DFT results

formula & symmetry & case & functional & remark & thermopower at 600 K for a doping level of 1e+18 cm⁻³ [μV K⁻¹] & thermopower at 600 K for a doping level of 1e+19 cm⁻³ [μV K⁻¹] & thermopower at 600 K for a doping level of 1e+20 cm⁻³ [μV K⁻¹] & thermopower at 600 K for a doping level of 1e+21 cm⁻³ [μV K⁻¹] \\
\hline
ordered SnTe$_{0.75}$Se$_{0.25}$ & Cmmm & negative charge carriers (e⁻) & r²SCAN+SOC & The undoped crystal's own electrons and holes change the coefficient by 10 μV/K or more up to 10¹⁹ per cm³ at 300 K, up to 10²⁰ at 600 K and up to 10²⁰ at 900 K, and the second set's often at heavier doping and lower temperature too. Those values, of which some even have their sign reversed, hang on the overlap, and on giving electrons and holes the same relaxation time. r2SCAN can close a real gap. HSE06 gives these bands no gap & 10 & -35 & -121 & -94 \\